Computed values

crystal & space group & method & C44 [GPa] & ν_VRH & polycrystalline P-wave velocity [km/s] & isotropic aggregate V_S [km/s] & θ_D^el [K] \\
\hline
BaCu2AlS4 & I-42m & SevenNet-0 (machine-learned potential) & 17.89 & 0.352 & 4.318 & 2.064 & 248.4 \\
Nb3O6V & P6_322 & MACE-MPA-0 (machine-learned potential) & 60.40 & 0.247 & 6.832 & 3.958 & 566.5 \\
Ni2Pt & P-3m1 & PET-OMat-S (machine-learned potential) & 82.83 & 0.308 & 5.004 & 2.637 & 376.2 \\
Ta8Mo & I4/mmm & EAM (force field) & 87.31 & 0.340 & 4.263 & 2.101 & 269.5 \\